Au2 In2 Mg1 (Pmmn); r²SCAN; compression modulus: 80 GPa
Rh6In5Ga (Cmmm), (010) surface; the study of adsorption in HSE06 (starting from r²SCAN's structures); H adsorption energy (HSE06): -0.43 eV; CO adsorption energy (HSE06): -1.727 eV; HSE06 adsorption energy of H relative to that of CO: 1.29 eV
Co2 Si2 Tm1 (I4/mmm); r²SCAN; E_f: -0.78 eV atom⁻¹
KHo(CO3)2 (C2/c), (10-1) surface; r²SCAN; E_surf: 0.54 J/m^2